Computed values

- Al$_6$MoWCo$_4$ (I4/mmm, no. 139), on the lattice of Ti6MoWCo4: DFT (r2SCAN) magnetic moment 0.2 μB/atom